First-principles data

According to PBE, YScGa4N6 (space group Cm) has a cell parameter a of 5.861 Å, a unit-cell parameter b of 10.18 Å, a cell parameter along the c axis of 5.274 Å and a ∠(a, c) of the conventional cell of 90.13 °.

At the r2SCAN level, triclinic ordered Sr0.5Ca0.5MgO4 (space group P-1) shows a volume per atom of 12 Å3/atom.

At the PBEsol level, a neutral vacancy on the C sublattice (VC) in orthorhombic CHf2N2Zr (space group Imm2) (periodic cell with 30 atoms) shows a DOS near EF (about ±0.4 eV) of 0.274 states/eV per atom.

According to non-SCC DFTB+LJ (tight binding), orthorhombic BN (space group Fmm2) has a hole effective mass (harmonic mean over directions) of 1.005 mₑ.

According to PET-OMAD-S (machine-learned potential), monoclinic Ge2NbScTe8 (space group Cm) has a bulk modulus B of 29 GPa.

At the PBE level, the (110) surface of fluorite-type CoSi2 (space group Fm-3m) (7.6 Å film) shows a γ_surf of 1.7 J/m².

At the PBEsol level, CaMn2P2 (space group P-3m1) shows a DOS near EF (about ±0.2 eV) of 0.665 states/eV per atom, a near-EF spin polarization of 13.77 % and a highest spin magnetic moment among all atomic sites of 1.725 μ_B.

According to PBEsol, Sc-site In (InSc) in tetragonal MgS4Sc2 (space group I41/amd) (substitution level 1/8) has a cell parameter a of 7.506 Å, a cell parameter along the c axis of 10.60 Å, a mean distance between the dopant and its 6 nearest neighbours of 2.614 Å and a relative change in mean atomic volume of 0.752 %.

According to PBEsol, PtLiAgH2 (space group C2/c) (remark: doubtful: the cell and its end members may not have kept one structure) has an energy relative to the composition-weighted average of PtAg2H2 and PtLi2H2 in their Immm forms of -1.598 meV/atom.

At the PBEsol level, the rhombohedral ordered Ga0.5Al0.5Sb(11-20) surface (space group R3m) (4.4 Å thick film) shows an electron affinity χ of 3.9 eV.

According to PBE, a neutral P antisite on the Te site (PTe) in a sheet of FePTe3 (periodic cell with 30 atoms) has a workfunction of 4.4 eV.

According to PBEsol, rhombohedral CNNbTi (space group R3m) has a DOS near EF (about ±0.2 eV) of 0.334 states/eV per atom and a mean Fermi speed of 6.523 10⁵ m/s.

At the PBE level, N substituting for Ge in SiGe (space group Pnma) (1 in 16) (remark: doubtful) shows a net spin magnetisation per cell of 0.280 μ_B and a highest spin magnetic moment among all atomic sites of 0.014 μ_B.

According to PBEsol, a (100)-cut slab of AlIn2N3 (film thickness ~10 Å, plane indexed on the ordered lattice, Ga replacing the outermost In atoms) has a calculated E_gap of 1.0 eV.

At the LDA level, WO3 (space group Pm-3m) shows a calculated max. energy gap near EF of 0.413 eV and a calculated E_gap (HOMO-LUMO) of 0.413 eV. Measurements on WO3 (P21/c) find a band gap of 2.6 eV (n-type).

According to r²SCAN+rVV10, N-site S (SN) in tetragonal CrN (space group I4/mmm) (substitution level 1/16) (remark: doubtful: it includes the strain energy of another functional's geometry) has a substitution energy E_sub of 3.7 eV.

At the TPSS level, monoclinic IrSi4Ti3 (space group Pm) shows a DOS near EF (about ±0.4 eV) of 0.559 states/eV per atom.

According to PBEsol, monoclinic ordered Na2Si0.5Ge0.5O3 (space group Cm) (remark: doubtful: it includes the strain energy of another functional's geometry) has an E_f of -2.1 eV atom⁻¹.

At the r2SCAN level, Cu-site In (InCu) in hexagonal AlCu (space group P-6m2) (substitution level 1/18) shows a DOS near EF (about ±0.4 eV) of 0.300 states/eV per atom.

At the PBE level, Bi-site Si (SiBi) in a sheet of BiSbTe3 (Si doping level: 25%) shows a workfunction of 4.9 eV.

At the PBE level, rhombohedral Al2C3Zr5 (space group R-3m) shows a DOS near EF (about ±0.4 eV) of 0.343 states/eV per atom.

According to PBEsol, CsPbBrCl2 (space group Pmn21) has a volume per atom of 34 Å3/atom.

According to PBE, a neutral vacancy on the Rb sublattice (VRb) in trigonal Au3O2Rb (space group P-3m1) (periodic cell with 36 atoms) has a mean outward relaxation of the nearest neighbours around the defect of 0.043 Å and a maximum host-atom displacement of 0.092 Å.

According to r2SCAN, tetragonal ordered In0.5Al0.5Sb (space group P-4m2) (at a (001) biaxial strain of +1%) has a calculated max. energy gap near EF of 1.008 eV and a calculated E_gap (HOMO-LUMO) of 1.008 eV.

According to PET-OMAD-S+D3(BJ) (machine-learned potential), trigonal ordered Sn0.5Ge0.5S1.75Se0.25 (space group P3m1) has an arithmetic mean of the Voigt and Reuss shear moduli of 26.43 GPa, a modulus of elasticity (Hill average) of 66.69 GPa, an elastic stiffness c11 of 138.0 GPa, an elastic stiffness c12 of 45.87 GPa, an elastic stiffness c13 of 22.56 GPa and an elastic stiffness c33 of 41.93 GPa.

At the PBEsol level, the (10-10) surface of MoN (space group P63/mmc) (9.8 Å film) shows an average nearest-neighbour interatomic distance of 2.110 Å, a z_max − z_min of the slab's atomic positions of 8.726 Å and a shortest interatomic distance d_min of 2.079 Å.

At the PBE level, the monoclinic ordered In2S2.5Se0.5(100) surface (space group C2) (4.9 Å thick film) shows a γ_surf of 0.3 J/m².

At the PBEsol level, rhombohedral C4Ti3W (space group R-3m) shows a DOS near EF (about ±0.4 eV) of 0.279 states/eV per atom.

According to PBE, Se substituting for S (next to 1 Mo and 2 W) in a sheet of WMoS4 (1 in 24) (remark: doubtful) has an electron affinity χ of 3.8 eV.

According to r2SCAN, a neutral Mg-on-In antisite in MgCdIn4O8 (space group F-43m) (28-atom cell) has a net spin magnetisation per cell of 1 μ_B and a highest spin magnetic moment among all atomic sites of 0.162 μ_B.

At the PBE level, the (010) surface of BaAg2SnSe4 (space group I222) (7.7 Å film) shows an average nearest-neighbour interatomic distance of 2.640 Å, a z_max − z_min of the slab's atomic positions of 7.011 Å and a shortest interatomic distance d_min of 2.522 Å.

According to optB86b-vdW, a neutral vacancy on the Ta sublattice (VTa) in hexagonal MoS4Ta (space group P-6m2) (periodic cell with 24 atoms) has a DOS near EF (about ±0.4 eV) of 0.285 states/eV per atom.